1. oxygen interstitial in an asymmetric Σ27 CSL boundary of fcc copper, misorientation angle 35.4°, boundary planes (1 -4 1)/(-11 -4 5), 91 sites prescreened with a machine-learned potential, this one at rank 48 from the most stable, 1.23 solute atoms per square nanometre: LAK + Landauer transport (remark: the same calculation in r2SCAN missed its lab check on pure metals' clean boundaries) ΔγGB (specific resistance change from the clean GB) 0.158 fΩ m², specific resistance 0.329 fΩ m², mean probability of electron backscattering at the interface 27.1 %, Landauer conductance divided by cross-sectional area 0.8228 ×10¹⁵ S/m²
2. β-Si3N4(0001) with 6.0 NH2 and 6.0 NH per nm², etch step (*N)2(*NH)Sn(NH2) + HF(g) → (*N)2(*NH)SnF + NH3(g) (HF replacing NH2; Sn in place of the reacting Si atom), 1.50 nm² cell: HSE06-D3(BJ)//r2SCAN+rVV10 calculated band gap of the thin slab before the reaction step, including surface states 4.05 eV, E_HOMO (slab, before reaction, vs. vacuum) -4.85 eV, E_LUMO − E_vac of the slab before reaction -0.80 eV, calculated HOMO–LUMO gap of the thin slab after the step (including surface states, any gaseous product removed) 4.32 eV, E_HOMO − E_vac of the slab (after the step, any gaseous product desorbed) -5.14 eV, vacuum-referenced energy of the slab's lowest unoccupied state after reaction and desorption of any volatile product -0.82 eV
3. hydroxylated m-ZrO2(-111) with 4.5 × 10¹⁴ bridging OH/cm², reaction [C2H3O2]* + Zr(NMe2)4 → NMe2* + [C2H3O2]Zr(NMe2)3* (Zr(NMe2)4 = tetrakis(dimethylamido)zirconium) at a full inhibitor layer of acetic acid (bound by AcOH + OH* → C2H3O2* + H2O; 4.5 per nm²), less one molecule per cell,, 1.33 nm² surface unit cell, gas-phase pressure of 10 Pa: transition-state theory on r2SCAN+rVV10 (remark: not checked against measurements; from a constrained structure, not a true saddle; the constraint may raise the top; with estimated vibrations) log10 of the first-order pre-exponential factor for reaction of the adsorbed species in s⁻¹ at 250 °C 13.1, base-10 logarithm of the unimolecular rate constant from the adsorbed state in s⁻¹ at 250 °C 1.3
4. reaction SeO2F(g) + e⁻ → SeO2⁻(g) + F(g): B2GP-PLYP-D3(BJ)//ωB97X-D3(BJ) (remark: not checked against measurements) thermochemical onset at 0 K -0.22 eV
5. V_N defect in the interface region of SiO2 on GaN(1-100), depth in GaN = 0.6 Å relative to interface 2, first-shell neighbours 3×Ga, 1×Si: r2SCAN (remark: one site in one model; the defect moves or rebonds away from this site; includes a wider rearrangement of the stack; not converged with the cell's size; the same calculation in HSE06 missed its lab check) (+3/+1) charge transition level above the VBM of GaN 0.72 eV
6. gaseous SeI: ωB97M-V//PBE0-D3(BJ) (remark: spin-orbit coupling is treated only roughly) multiplicity of the most stable spin state 2
7. aqueous cleavage of the Ge-N bond of Ge(OH)3-NHGeH3 (a cluster model of germanium oxynitride) by H3PO4, plus 3 explicit H2O, etchant conc. 1 M, proceeding associatively: B3LYP-D4/C-PCM (remark: this method missed its lab check) ΔG(lower → upper point) at T = 25 °C using the barrier-determining pair from ωB97M-V 42.8 kJ/mol
8. a-InGaZnO4, Ga atom (bonded to 4 O and 1 H; to 4 O without the defect; 1.68 Å from the defect) at an O vacancy holding two H (charge 0; as two H on metals; the missing O was bonded to 2 Ga and 1 Zn; nearest metals Ga at 1.9 Å, Zn at 2.1 Å, Ga at 2.5 Å, Ga at 3.1 Å and Zn at 3.4 Å): r2SCAN (remark: such values missed their lab check; a learned potential made the glass) ⁷¹Ga C_Q 15.1 MHz, asymmetry parameter η of the electric field gradient tensor 0.57
9. Mo (space group #229), [001] step on the (110) surface, non-reconstructed (320) vicinal slab, 1 ML step height, 11.1 Å terrace width: r2SCAN+rVV10 on rescaled PBEsol geometries (remark: this method missed its lab check) formation energy per step-edge period 731 meV, ledge energy per unit length 232.1 meV/Å
10. Si(100)(2×1) with 0.5 ML NH2 and 0.5 ML H paired on each dimer, with NH2 confined to one side of the row, O atom (bonded to 2 Si of the surface) of reacted MoO2Cl2 (split into Cl2MoO (on N) and O (on Si)), adsorbed at an areal density of 0.85/nm²: PBEsol ΔSCF on r2SCAN+rVV10 geometries (remark: not checked against measurements; other products may be lower) O 1s core-electron binding energy shift (ΔCEBE) relative to O bound to Mo in an isolated MoO2Cl2 molecule -2.86 eV
11. amorphous In-Ga-Zn oxide (In:Ga:Zn = 1:3:6), O atom (bonded to 1 In, 1 Ga and 1 Zn; 3.33 Å from the defect) at an O vacancy (charge 0; the missing O was bonded to 2 In, 1 Ga and 1 Zn; nearest metals Zn at 1.8 Å, In at 1.8 Å, Ga at 2.3 Å, In at 2.6 Å and Zn at 3.3 Å): r2SCAN (remark: such values missed their lab check; a learned potential made the glass; it may ionize in a larger cell) electric quadrupole coupling constant C_Q of the O-17 nucleus 4.56 MHz, asymmetry parameter η of the electric field gradient tensor 0.71
12. amorphous SiCN:H dielectric whose H atomic fraction is 39% (represented by Si36N22C28H54), reaction Si-C + H2O → Si-OH + H-C of one molecule with one Si-C bond, scission of a representative 1.89 Å bond, with 3 N and 1 C around the attacked silicon and 2 H and 2 Si around the leaving carbon, whose other bonds lie 107°, 110° and 115° from it: r2SCAN+rVV10 (remark: this method missed its lab check on reaction energies; the glass is a bond-switching model) energy of reaction from the separated gas molecule and glass, negative when energetically favored 0.12 eV